Computed values

## Hf3ZrIr2Ga6 (R3m)
PET-OMat-S (machine-learned potential) results
Voigt–Reuss–Hill shear modulus: 67.84 GPa
E_VRH: 176.2 GPa
highest zone-center phonon frequency of the computed cell: 299.8 1/cm
energy of mixing ΔE_mix (reference states: Hf2IrGa3 and Zr2IrGa3, both in space group R-3m): 0.433 meV/atom
VRH Poisson's ratio: 0.299
longitudinal wave speed c_L in a polycrystal: 4.492 km s⁻¹

## Nb6C5N (P-31m)
PET-OMat-S (machine-learned potential) results
Voigt–Reuss–Hill shear modulus: 135.0 GPa
E_VRH: 349.6 GPa
elastic modulus C11: 500.1 GPa
elastic modulus C12: 160.9 GPa
elastic modulus C13: 179.2 GPa
elastic modulus C33: 522.0 GPa

## B3N2As (R32)
PET-OMat-S+D3(BJ) (machine-learned potential) results
Voigt–Reuss–Hill shear modulus: 37.82 GPa
E_VRH: 92.83 GPa
elastic modulus C11: 324.9 GPa
elastic modulus C12: 51.76 GPa
elastic modulus C13: 6.87 GPa
elastic modulus C33: 25.64 GPa

## CsCaHCl2 (P4/mmm)
r²SCAN results
Voigt–Reuss–Hill shear modulus: 17.03 GPa
E_VRH: 42.30 GPa
elastic modulus C11: 63.04 GPa
elastic modulus C12: 10.17 GPa
elastic modulus C13: 14.23 GPa
elastic modulus C33: 44.69 GPa

## AgMnSe2 (P-3m1)
SevenNet-0 (machine-learned potential) results
Voigt–Reuss–Hill shear modulus: 14.51 GPa
E_VRH: 40.39 GPa
elastic modulus C11: 85.78 GPa
elastic modulus C12: 50.06 GPa
elastic modulus C13: 49.94 GPa
elastic modulus C33: 90.15 GPa

## La4H3FCl8 (Imm2)
SevenNet-0+D3(BJ) (machine-learned potential) results
remark: doubtful: it relaxed to a cell whose proportions differ from the given one's by over 8%
Voigt–Reuss–Hill shear modulus: 20.89 GPa
E_VRH: 54.25 GPa
highest zone-center phonon frequency of the computed cell: 1290 1/cm
energy of mixing ΔE_mix (reference states: LaHCl2 and LaFCl2, both in space group P63/mmc): 6.648 meV/atom
VRH Poisson's ratio: 0.298

## MgYRh (P-62m)
PET-OMAD-S (machine-learned potential) results
Voigt–Reuss–Hill shear modulus: 35.64 GPa
E_VRH: 93.57 GPa
elastic modulus C11: 124.4 GPa
elastic modulus C12: 58.34 GPa
elastic modulus C13: 67.81 GPa
elastic modulus C33: 113.4 GPa

## Pb2Sn2S3Se (R-3m)
SevenNet-0 (machine-learned potential) results
Voigt–Reuss–Hill shear modulus: 11.89 GPa
E_VRH: 33.03 GPa
elastic modulus C11: 59.95 GPa
elastic modulus C12: 48.53 GPa
elastic modulus C13: 41.53 GPa
elastic modulus C33: 63.31 GPa